{"formula": "clean tungsten (110) surface", "case": "reaction Mo(cht)(CO)3 → C10H7MoO3* + H* (by C-H scission; Mo(cht)(CO)3 = tricarbonyl(cycloheptatriene)molybdenum) at a full inhibitor layer of acetylacetone (enol) (bound by Hacac → C5H7O2* + ½ H2; 2.7 per nm²), supercell area 1.48 nm², p_gas = 10 Pa", "xc": "transition-state theory on r2SCAN+rVV10", "remark": "not checked against measurements; with estimated vibrations", "log10 of the pre-exponential factor for the reaction from the adsorbed state in s⁻¹ at 250 °C": 9.4, "lg(k/s⁻¹) for the reaction starting from the adsorbed state, 250 °C": -15.4}
{"formula": "clean ruthenium (0001) surface", "case": "reaction Hf(NMe2)4 → Hf(NMe2)3* + NMe2* (Hf(NMe2)4 = tetrakis(dimethylamido)hafnium) at a full inhibitor layer of trimethylamine (bound by NMe3 → C3H8N* + ½ H2; 3.2 per nm²), less one molecule per cell,, supercell area 1.57 nm², p_gas = 10 Pa", "xc": "transition-state theory on r2SCAN+rVV10", "remark": "not checked against measurements; from a constrained structure, not a true saddle; the inhibitors move aside, over an unknown barrier; with estimated vibrations", "log10 of the pre-exponential factor for the reaction from the adsorbed state in s⁻¹ at 250 °C": 8.6, "lg(k/s⁻¹) for the reaction starting from the adsorbed state, 250 °C": 4.9}
{"formula": "a-Al2O3 with an OH site density of 7.2 sites/nm²", "case": "reaction SiMe2(tBu)(NMe2) → SiMe2(tBu)* + NMe2* (SiMe2(tBu)(NMe2) = (tert-butyl)(dimethylamino)dimethylsilane), supercell area 1.11 nm², p_gas = 10 Pa", "xc": "transition-state theory on r2SCAN+rVV10", "remark": "this method missed its lab check on sticking probabilities; a lower path may exist; one patch of a glass that a learned potential made; other bonds change too; the slab has a lower form; with estimated vibrations", "log10 of the pre-exponential factor for the reaction from the adsorbed state in s⁻¹ at 250 °C": 11.0, "lg(k/s⁻¹) for the reaction starting from the adsorbed state, 250 °C": -10.0}
{"formula": "a-SiO2 with an OH site density of 4.1 sites/nm²", "case": "reaction O-H* + HfCp(NMe2)3 → O-Hf(NMe2)3* + CpH (HfCp(NMe2)3 = (cyclopentadienyl)tris(dimethylamido)hafnium), supercell area 1.45 nm², p_gas = 10 Pa", "xc": "transition-state theory on r2SCAN+rVV10", "remark": "this method missed its lab check on sticking probabilities; a lower path may exist; one patch of a glass that a learned potential made; the slab has a lower form; with estimated vibrations", "log10 of the pre-exponential factor for the reaction from the adsorbed state in s⁻¹ at 250 °C": 11.8, "lg(k/s⁻¹) for the reaction starting from the adsorbed state, 250 °C": -3.1}
{"formula": "clean copper (111) surface", "case": "reaction Ru(dmbd)(CO)3 → Ru(dmbd)(CO)2* + CO* (Ru(dmbd)(CO)3 = tricarbonyl(2,3-dimethylbutadiene)ruthenium) at a full inhibitor layer of butylphosphonic acid (bound by BuPO3H2 → PC4H10O3* + ½ H2; 5.4 per nm²), supercell area 1.48 nm², p_gas = 10 Pa", "xc": "transition-state theory on r2SCAN+rVV10", "remark": "not checked against measurements; a surface atom is drawn up, over an unknown barrier; from a constrained structure, not a true saddle; the inhibitors move aside, over an unknown barrier; with estimated vibrations", "log10 of the pre-exponential factor for the reaction from the adsorbed state in s⁻¹ at 250 °C": 11.1, "lg(k/s⁻¹) for the reaction starting from the adsorbed state, 250 °C": -29.7}
{"formula": "clean molybdenum (110) surface", "case": "reaction [C4H7O]* + Ru(tmm)(CO)3 → [C4H7O]Ru(tmm)(CO)2* + CO (Ru(tmm)(CO)3 = tricarbonyl(trimethylenemethane)ruthenium) at a full inhibitor layer of butanal (bound by butanal → C4H7O* + ½ H2; 5.9 per nm²), supercell area 1.54 nm², p_gas = 10 Pa", "xc": "transition-state theory on r2SCAN+rVV10", "remark": "not checked against measurements; a structure isn't fully relaxed; from a constrained structure, not a true saddle; with estimated vibrations", "log10 of the pre-exponential factor for the reaction from the adsorbed state in s⁻¹ at 250 °C": 10.6, "lg(k/s⁻¹) for the reaction starting from the adsorbed state, 250 °C": -36.0}
{"formula": "amorphous Si2N2O with surface coverages of 1.7 nm⁻² for NH2, 3.4 nm⁻² for OH and 3.4 nm⁻² for NH", "case": "reaction aniline → NHPh* + H* (by N-H scission, opening one of the surface's Si-N bonds), supercell area 1.18 nm², p_gas = 10 Pa", "xc": "transition-state theory on r2SCAN+rVV10", "remark": "this method missed its lab check on sticking probabilities; its edge-sharing tetrahedra may be unusually reactive; one patch of a glass that a learned potential made; the slab has a lower form; with estimated vibrations", "log10 of the pre-exponential factor for the reaction from the adsorbed state in s⁻¹ at 250 °C": 11.8, "lg(k/s⁻¹) for the reaction starting from the adsorbed state, 250 °C": -3.6}
{"formula": "bare (100) face of TiN", "case": "reaction [C4H9S]* + MoO2Br2 → Br* + [C4H9S]MoO2Br at a full inhibitor layer of butanethiol (bound by BuSH → C4H9S* + ½ H2; 5.6 per nm²), supercell area 1.78 nm², p_gas = 10 Pa", "xc": "transition-state theory on r2SCAN+rVV10", "remark": "not checked against measurements; from a constrained structure, not a true saddle; the reference layer relaxed to a lower form; the top may be a constrained point on the way into the layer; with estimated vibrations", "log10 of the pre-exponential factor for the reaction from the adsorbed state in s⁻¹ at 400 °C": 12.6, "lg(k/s⁻¹) for the reaction starting from the adsorbed state, 400 °C": -1.9}
{"formula": "amorphous Si3N4, surface groups: 4.3 NH2/nm² + 4.3 NH/nm²", "case": "reaction Mo(CO)6 → MoC6O6(NH2)* (in which the surface's Si-N bond parts, with what it took from the surface in brackets) at a full inhibitor layer of 1,2,4-triazole (bound by triazole + NH2* → C2H2N3* + NH3; 3.4 per nm²), supercell area 1.16 nm², p_gas = 10 Pa", "xc": "transition-state theory on r2SCAN+rVV10", "remark": "not checked against measurements; its edge-sharing tetrahedra may be unusually reactive; one patch of a glass that a learned potential made; the slab has a lower form; with estimated vibrations", "log10 of the pre-exponential factor for the reaction from the adsorbed state in s⁻¹ at 250 °C": 12.2, "lg(k/s⁻¹) for the reaction starting from the adsorbed state, 250 °C": -6.4}
{"formula": "a-HfO2 with an OH site density of 6.7 sites/nm²", "case": "reaction Hf(NMe2)4 → HfC8H24N4(H)* (in which the surface's O-H bond parts, with what it took from the surface in brackets; Hf(NMe2)4 = tetrakis(dimethylamido)hafnium) at a full inhibitor layer of trimethoxy(phenyl)silane (bound by SiPh(OMe)3 + H* → SiC8H11O2* + CH4O; 2.5 per nm²), less one molecule per cell,, supercell area 1.19 nm², p_gas = 10 Pa", "xc": "transition-state theory on r2SCAN+rVV10", "remark": "not checked against measurements; one patch of a glass that a learned potential made; the reference layer relaxed to a lower form; with estimated vibrations", "log10 of the pre-exponential factor for the reaction from the adsorbed state in s⁻¹ at 250 °C": 9.9, "lg(k/s⁻¹) for the reaction starting from the adsorbed state, 250 °C": 6.0}